Simulation summary

α-quartz SiO2(0001) (bare, siloxane-bridged surface, no silanols), etch step (*O)SiF3 + Cl2(g) → *OCl + SiClF3(g) (Cl2 breaking the last Si-O back bond; once the site has reacted with 3 HF), simulation cell of 1.44 nm² by r2SCAN+rVV10 (remark: not checked against measurements) => E_ads = E(surface + reactant) − E(surface) − E(reactant) -0.23 eV, energy of reaction for infinitely separated reactants and products 1.34 eV, ΔE (separated reactants → adsorbed products) 1.09 eV, desorption energy of the gas-phase product 0.25 eV
OH/H-terminated AlN(10-10) (OH on every top Al, H on every top N), etch step *NH + HF(g) → F (on 1 Al) + *NH-H (HF splitting its H-F bond), surface area of 0.93 nm² per cell by RPBE//r2SCAN+rVV10 (remark: not checked against measurements; the surface is metastable, as it has a lower form) => E_ads of the reactant prior to reaction (more negative = stronger binding) -0.41 eV, energy of reaction, separated reactants to product 1.49 eV